Calculated properties

Formula & Symmetry & System & Method & Remark & Result \\
\hline
BaNiZnF$_{6}$ & P312 & - & HSE06 hybrid DFT & without LO-TO splitting & highest optical phonon frequency at Γ 443 cm^-1 \\
Cu$_{3}$Co$_{4}$Ge$_{2}$ & P$\bar{3}$m1 & - & DFT (PBEsol) & - & compression modulus 204 GPa \\
CsLiTeBrCl5 & P1 & - & r2SCAN meta-GGA & - & average volume per atom 34.2 Å3/atom \\
IrPdGe$_{4}$ & P4/mmm & fixed IrNiGe$_{4}$ cell & DFT (PBEsol) & without LO-TO splitting & highest optical phonon frequency at Γ 252 cm^-1 \\